Compound & Symmetry & System & Theory & Remark & Result & experimental value \\
\hline
Ga2BiP & I-42d & - & DFT-HSE06 & - & calculated least direct gap 0.55 eV; calculated band gap with spin-orbit coupling 0.26 eV & - \\
triclinic Pd$_{15}$CoSe$_{32}$ & P-1, no. 2 & - & DFT-r2SCAN & - & energy of formation -0.30 eV/atom & - \\
delafossite CuFeO2 & R-3m & - & DFT-HSE06 & - & calculated least direct gap 1.62 eV; density 5.49 g/cm³; energy above competing phases 6 meV/atom & density = 5.52 g/cm³ (delafossite, calculated from cell of artificial material, X-ray density) \\
B2 IrTm & - & (110) surface plane & DFT-r2SCAN & - & adsorption energy of CO by r2SCAN -2.36 eV & - \\
monoclinic Hf$_5$Te & C2/m, no. 12 & (101) surface plane & DFT-r2SCAN & - & surface energy 1.38 J/m2 & - \\
orthorhombic ZnMgS$_2$ & Pna2$_1$, no. 33 & put: acceptor, on: anion, density: 19, kelvin: 700, level: hse06-edges & py-sc-fermi, on r²SCAN's energies with HSE06's band edges & - & log10 of the free holes per cm³ at 700 K 11.4; Fermi level at 700 K, above the valence-band top 1.29 eV & - \\
hexagonal La$_5$Sb$_3$ & P6$_3$/mcm, no. 193 & - & DFT-r2SCAN & the magnetic order is undecided & net moment 0.22 μB/atom & - \\
Ag8Cd4Ge3IrTe12Se4 & Cm & - & r²SCAN+rVV10 & - & energy of formation -0.15 eV/atom & - \\